Pd₇Tl (Fm3̄m) | r²SCAN | mass per unit volume: 12.56 g/cc | energy relative to the most stable decomposition products: 18 meV/atom | E_coh: 3.95 eV/atom | total DOS at the Fermi energy: 1.41 per eV per atom
CsK(ClO4)2 (R-3m) | r2SCAN's bands fitted to HSE06's (with spin-orbit coupling) | HSE06+SOC band gap of the bands used: 7.87 eV